Computed values

| Crystal | Symmetry | System | Method | Remark | Result |
|---|---|---|---|---|---|
| LuHCl | - | neutral hydrogen vacancy defect in a sheet, 24-atom cell | r²SCAN | doubtful | work function 3.71 eV |
| Ca3Ag8Ga | Cm, #8 | neutral calcium vacancy defect (next to 12 Ag, 3 Ca and 1 Ga), 36-atom cell | r2SCAN+SOC | - | density of states within about 0.4 eV of the Fermi level 0.402 states/eV per atom |
| Mn6CoPt | P4/mmm, #123 | iridium dopant on a cobalt site, 1 in 4 | r²SCAN | doubtful: it includes the strain energy of another functional's geometry | substitution energy -1.39 eV |
| HfWO4 | - | (100)-cut slab, about 10 Å thick ({110} on the underlying tetragonal axes) | LDA | - | density of states within about 0.2 eV of the Fermi level 0.425 states/eV per atom |
| Au5Ag2 | C2/c, #15 | (001)-oriented surface, 11.2 Å film | TM | - | density of states within about 0.2 eV of the Fermi level 0.289 states/eV per atom |
| YPdGa | Pnma, #62 | - | PET-MAD-S 1.6 (machine-learned potential) | - | volume 19.6 Å³/atom |
| RbMgCrF6 | P312 | Mn substituting for Cr, 1 in 6 | r²SCAN | - | substitution energy 1.26 eV |
| Ni2ZrSnO6 | R3, #146 | - | HSE06 | not the ground state | calculated widest gap near the Fermi level 4.398 eV; calculated gap between filled and empty levels 4.398 eV; largest spin moment on one atom 1.722 μB |
| orthorhombic palladium monogermanide | - | (110)-oriented surface, 4.5 Å film | r²SCAN | - | surface energy 1.22 J/m2 |
| zinc-blende cadmium sulphide | - | antimony dopant on a cadmium site, 1 in 16 | PET-OMAD-S (machine-learned potential) | - | substitution energy 2.14 eV |
| Sc2MoO6 | P42/mnm | (001) surface, 18.5 Å film | HISS | - | calculated smallest direct gap 3.696 eV |
| ScZrRuAg | P4mm | (110) surface, 6.7 Å film | LDA | - | density of states within about 0.2 eV of the Fermi level 0.753 states/eV per atom |
| Al3As2Sb | Pm | neutral As vacancy (site 3 of 4), 48-atom cell, from the pure elements | PET-OMat-S+D3(BJ) (machine-learned potential) | - | formation energy 3.75 eV |
| La2Au4Ag3 | Fmmm | (001) surface, 21.7 Å film | HSE12 | - | calculated band gap 0.00 eV |
| Ti6Bi2P | P-62m | - | PBEsol | without LO-TO splitting | highest zone-center phonon frequency 444 cm-1 |
| Pd6InSb | P-6m2, #187 | neutral nitrogen at an interstitial site, 24-atom cell | r²SCAN | - | density of states within about 0.4 eV of the Fermi level 0.400 states/eV per atom |
| CsLiCu2Br4 | I222, #23 | - | PBEsol | - | bulk modulus 10 GPa |
| CaCuO2 | Cmcm, #63 | (001)-oriented surface, 5.7 Å film | r2SCAN+D3(BJ)-ATM | doubtful: it includes the strain energy of another functional's geometry | surface energy 1.41 J/m2 |
| Hf3ZrC3N | Cm, #8 | sulfur dopant on a nitrogen site (next to 3 Hf and 3 Zr), 1 in 6 | r²SCAN | - | density of states within about 0.4 eV of the Fermi level 0.165 states/eV per atom |
| Ag2CdSiS4 | I-42m | - | PBEsol | - | hole mass (harmonic mean over directions) 0.877 m_e; shear modulus (Hill average) 18.32 GPa; Young's modulus (Hill average) 50.48 GPa; elastic constant C11 84.95 GPa; elastic constant C12 61.91 GPa |
| Y2ZnAl | P4/mmm, #123 | (110)-oriented surface, 7.5 Å film | N12 | - | work function 3.37 eV |
| Ba2LaRuO6 | R-3 | Rb substituting for Ba, 1 in 6 | r2SCAN+D3(BJ) | not the ground state | net spin moment of the cell 8 μB; largest spin moment on one atom 1.728 μB |
| Cd2Zn3STe4 | R3m, #160 | - | PET-OMAD-S (machine-learned potential) | - | elastic constant C44 12.98 GPa; Poisson's ratio (Hill average) 0.344; longitudinal speed of sound in a polycrystal 3.478 km/s; transverse speed of sound in a polycrystal 1.698 km/s; elastic Debye temperature 185.8 K |
| Fe6Al2B | P-62m, #189 | neutral antisite aluminum on the iron sublattice (13-fold site), 27-atom cell | r2SCAN+rVV10 | - | density of states within about 0.4 eV of the Fermi level 0.462 states/eV per atom; spin polarisation near the Fermi level -53.35 %; net spin moment of the cell 39.61 μB; largest spin moment on one atom 2.627 μB |
| Sc4Zn3Si | R-3m, #166 | (10-10)-oriented surface, 4.0 Å film | r²SCAN | - | work function 3.49 eV |
| Ga14Al2SiAs15 | C2, #5 | - | HSE06 | - | calculated widest gap near the Fermi level 1.451 eV; calculated gap between filled and empty levels 0.000 eV |
| cubic double perovskite Ba2YMoO6 | - | (110)-oriented surface, 5.9 Å film | PBEsol | - | density of states within about 0.2 eV of the Fermi level 0.588 states/eV per atom |
| chromium gallium carbide | R-3m, #166 | (11-20)-oriented surface, 7.1 Å film | HSE12 | - | density of states within about 0.2 eV of the Fermi level 0.142 states/eV per atom; spin polarisation near the Fermi level -6.02 %; largest spin moment on one atom 2.824 μB |
| Y2Ga2Se | R-3m, #166 | (11-20)-oriented surface, 4.1 Å film | LDA | doubtful: it includes the strain energy of another functional's geometry | surface energy 1.32 J/m2 |
| epsilon-indium monoselenide | - | vanadium dopant on a selenium site (site 1 of 2), 1 in 16 | r2SCAN+rVV10 | - | net spin moment of the cell 5 μB; largest spin moment on one atom 3.256 μB |
| Sr8Ag | I4/mmm, #139 | (100)-oriented surface, 20.5 Å film | optB88-vdW | - | work function 2.59 eV |
| TaPt2 | Immm, #71 | neutral platinum vacancy defect, 27-atom cell | r²SCAN | - | density of states within about 0.4 eV of the Fermi level 0.519 states/eV per atom |